DFT results

GGA-PBEsol gives adsorbed atomic S on the (111) surface of Cu in Fm-3m (unreconstructed, with the B step (close-packed, with a triangular microfacet), on the vicinal (332) surface with terraces 11.7 Å wide, one S per 7.6 Å of step, with S at the step, bonded to 2 Cu of the step's edge, 1 Cu of the step's foot and 2 Cu of the terrace) a vertical distance above the unrelaxed step edge of -0.21 Å, a signed horizontal distance from the ideal, unrelaxed step edge (downhill positive) of 1.93 Å and a nearest S–Cu separation of 2.31 Å. GGA-PBEsol gives adsorbed atomic C on the (0001) surface of Ru in P63/mmc (unreconstructed, with the B step (close-packed, with a triangular microfacet), on the vicinal (01-19) surface with terraces 10.5 Å wide on average, between A and B steps in turn, one C per 8.1 Å of step, with C at the step, in an hcp hollow, bonded to 1 Ru of the step's edge and 2 Ru of the terrace) a vertical distance above the unrelaxed step edge of 0.97 Å, a signed horizontal distance from the ideal, unrelaxed step edge (downhill positive) of -1.53 Å and a nearest C–Ru separation of 1.89 Å.